DFT results

| Formula | Symmetry | System | Functional | Result | experiment |
|---|---|---|---|---|---|
| In$_{2}$GaAlAs$_{4}$ | #25 | (100) biaxial strain, ε = -1.6% | PBE | hole mass (harmonic mean over directions) 0.090 m_e | - |
| Ca$_{3}$MgO$_{4}$ | #123 | - | r2SCAN+rVV10 | volume 12.7 Å³ per atom | - |
| CoPt$_{2}$Ni | #47 | biaxially strained by -4.5% in the (001) plane, cell otherwise fixed | AM05 | net magnetic moment 0.65 μB per atom | - |
| NbSiO4 | P2 | - | MACE-MPA-0 (machine-learned potential) | lowest optical phonon at the zone centre (negative if imaginary) -48.57 cm⁻¹ | - |
| ZnSiN2 | P3m1 | +0.75% biaxial strain in the (0001) plane | PBE0@PBE | calculated smallest direct gap 2.705 eV | - |
| La$_{3}$CrSnO$_{8}$ | #63 | - | PBE+U | volume 16.1 Å³ per atom | - |
| ZrPtS4 | - | sheet, +1.6% uniaxial strain along a shortest lattice vector | HSE06 | ionization potential 6.65 eV | - |
| trigonal Se | - | (0001) biaxial strain, ε = +2.4% | PBEsol+D3(BJ) | hole mass (harmonic mean over directions) 0.265 m_e | unstrained Se (trigonal, P3121): hole mass 1.4 m_e (density-of-states) |